DFT results

SevenNet-0 (machine-learned potential) run on CrZn₇Ir [Imm2] finished: formation energy = -0.1 eV/atom
PET-MAD-S 1.6 (machine-learned potential) run on WSnF₅ [C2/c] finished: formation energy = -2.1 eV/atom
r²SCAN+rVV10 run on CaCo2SiP [I4mm] finished: formation energy = -0.7 eV/atom
PBEsol run on Ni6SnSe2 [I4mm] finished: formation energy = -0.3 eV/atom
PBEsol run on VFe₂NiPt₂ [I4mm] finished: formation energy = -0.3 eV/atom
BEEF-vdW run on Au₄In₅Sn₃ [I-42m] (remark: doubtful: it includes the strain energy of another functional's geometry) finished: formation energy = -0.1 eV/atom
PBEsol+D3 run on Ag₂In₂SeTe₃ [C2] (remark: doubtful: it includes the strain energy of another functional's geometry) finished: formation energy = -0.1 eV/atom
MACE-MPA-0 (machine-learned potential) run on ordered MoAs₀.₇₅P₀.₂₅ [Pm] finished: formation energy = -0.3 eV/atom
PET-MAD-S 1.6 (machine-learned potential) run on ZrTi₅C₆ [C2/m] finished: formation energy = -1.0 eV/atom
PBEsol run on LiTlZnSe₂ [C2/m] finished: formation energy = -0.7 eV/atom
r2SCAN run on TaNb₂Si₂Ge₄ [P1] finished: formation energy = -0.3 eV/atom
r²SCAN+rVV10 run on MgMnBi₂S₄Cl₂ [C2/m] (remark: not the ground state; doubtful: it includes the strain energy of another functional's geometry) finished: formation energy = -1.2 eV/atom
PBEsol+SOC run on Ca₃Nb₃Ir₆AlZn₂ [F222] finished: formation energy = -0.4 eV/atom
PBEsol run on Hf₃O [R-3c] finished: formation energy = -1.5 eV/atom
HSE06 run on HfNb₂Mo₈ [C2/m] (remark: doubtful: it includes the strain energy of another functional's geometry) finished: formation energy = -0.1 eV/atom
SevenNet-0 (machine-learned potential) run on Nb5VW4 [P4/mmm] finished: formation energy = -0.1 eV/atom